Computed values

compound  symmetry  theory  result  experimental value
BaSrInVO₆  F4̄3m, no. 216  r2SCAN  average electron effective mass 2.33 mₑ  -
FePt (iron platinum)  Pmma, no. 51  r2SCAN  near-Fermi-level density of states (DOS, window half-width ≈ 0.4 eV) 0.711 states/eV per atom; maximum site-projected spin moment 3.201 Bohr magnetons  FePt (CuAuI type, P4/mmm): ordered moment 2.8 μB (for Fe, 300 K, atomically ordered)